Simulation summary

gas-phase reaction TaEtCl4 → TaHCl4 + C2H4
functional: ωB97M-V//PBE0-D3(BJ)
remark: not checked against measurements; the saddle lies below the separated products
activation enthalpy at 298 K (one step): 101.7 kJ/mol
Gibbs energy of activation at 298 K and 1 bar (one step): 106 kJ/mol
Gibbs energy of activation at 500 K and 1 bar (one step): 109 kJ/mol
Gibbs energy of activation at 700 K and 1 bar (one step): 111 kJ/mol

the gas-phase reaction Zr(N(CH3)2)4 + cyclo[CH2SiH2CH2SiH2] → Zr(CH2SiH2CH2SiH2N(CH3)2)(N(CH3)2)3, second reactant: a molecular model of a carbosilane ring of two Si; surface modeled: a low-k organosilicate
functional: r²SCAN-D4//ωB97X-D3(BJ)
remark: not checked against measurements; another of the model's groups binds in the highest saddle, which may lie too low
activation enthalpy at 298 K (from separated reactants, singlet path): 31.3 kJ/mol

the gas-phase reaction HfCp2Me2 + HF → HfCpMe2F + CpH
functional: r²SCAN-D4//PBE0-D3(BJ)
remark: not checked against measurements; the barrier from the reactants' complex may be much higher
activation enthalpy at 298 K (one step, from separated reactants): 40.0 kJ/mol

the gas-phase reaction Te(NMe2)2 + H2O → Te(NMe2)(OH) + HNMe2
functional: ωB97M-V//PBE0-D3(BJ)
remark: not checked against measurements; the barrier from the reactants' complex may be much higher
activation enthalpy at 298 K (one step, from separated reactants): 37.1 kJ/mol
Gibbs energy of activation at 298 K and 1 bar (one step, from separated reactants): 81 kJ/mol
Gibbs energy of activation at 500 K and 1 bar (one step, from separated reactants): 112 kJ/mol
Gibbs energy of activation at 700 K and 1 bar (one step, from separated reactants): 141 kJ/mol

gas-phase silylation reaction RhCl(PF₃)₂ + SiH₄ → Rh(SiH₃)(PF₃)₂ + HCl
functional: ωB97M-V//ωB97X-D3(BJ)
remark: not checked against measurements; the saddle lies below the separated products
activation enthalpy at 298 K (from separated reactants, singlet path): 9.9 kJ/mol

gas-phase reaction Al(CH2CHCH2)(N(CH3)2)2 → AlH(CH2CHCH2)(N(CH3)2) + CH3NCH2
functional: ωB97M-V//PBE0-D3(BJ)
remark: this method missed its lab check on main-group barriers
activation enthalpy at 298 K (one step): 169.7 kJ/mol

gas-phase reaction TaCl5 + H2 → TaHCl4 + HCl
functional: r²SCAN-D4//PBE0-D3(BJ)
remark: not checked against measurements; the saddle lies below the separated products
activation enthalpy at 298 K (one step, from separated reactants): 110.2 kJ/mol

the gas-phase reaction HfCpCl3 + Si(OH)(CH3)(OSiH3)2 → Hf(OSi(CH3)(OSiH3)2)Cl3 + CpH, second reactant: a molecular model of a silanol beside a methyl; surface modeled: a low-k organosilicate
functional: PW6B95-D3(BJ)//ωB97X-D3(BJ)
remark: not checked against measurements; another of the model's groups binds in the highest saddle, which may lie too low
activation enthalpy at 298 K (from separated reactants, singlet path): 45.1 kJ/mol